Zn2SnO4 (P4122) containing 7.7×10²⁰ cm⁻³ substitutional W on Sn sites (6.25% site fraction), periodic charge-neutral doping, pristine r2SCAN lattice constants, SOC not included; DFT (r2SCAN) (remark: not checked against measurements; dopant states pin the Fermi level, so the carrier count is an estimate); VBM energy of the doped crystal relative to the pristine VBM, after alignment at the host cores: -0.034 eV; Bloch character retained by the valence band edge: 96 %; W character of the VBM: 0.0 %; VB edge exchange splitting (minority spin minus majority spin): 0.003 eV; host-core-aligned shift of the conduction band minimum (CBM) with doping: 0.022 eV; unfolded spectral weight of the conduction band minimum: 77 %
cerium-doped In2O3 (Ia-3) with [Ce_In] = 1.9×10²¹ cm⁻³ (6.25% of that sublattice), neutral dopant in a periodic supercell, site coordinated by 6 O, undoped r2SCAN lattice parameters, site symmetry 2, without SOC; TASK on r2SCAN geometries (remark: not checked against measurements; another form is close in energy, and other methods may prefer it; dopant states pin the Fermi level, so the carrier count is an estimate); VBM energy of the doped crystal relative to the pristine VBM, after alignment at the host cores: -0.072 eV; Bloch character retained by the valence band edge: 93 %; Ce character of the VBM: 1.7 %; VB edge exchange splitting (minority spin minus majority spin): -0.001 eV; host-core-aligned shift of the conduction band minimum (CBM) with doping: 0.199 eV; unfolded spectral weight of the conduction band minimum: 91 %